- ordered Ta1.5Nb0.5Se (P4mm): rev-vdW-DF2 volume 18.8 Å³/atom
- V5Se4 (C2/m): r²SCAN net moment 0.00 μB/atom
- Zn3WN4 (Pmn21), temperature: 300, doping: 20: scattering in proportion to the density of states in r2SCAN with spin-orbit coupling Seebeck coefficient with 10²⁰ electrons per cm³ at 300 K, with scattering in proportion to the density of states -116 μV/K, Seebeck coefficient with 10²⁰ holes per cm³ at 300 K, with scattering in proportion to the density of states 107 μV/K
- ordered Na1.5Li0.5Ga2Se3 (C2/m): r2SCAN+rVV10 shear modulus 22 GPa, Young's modulus 55 GPa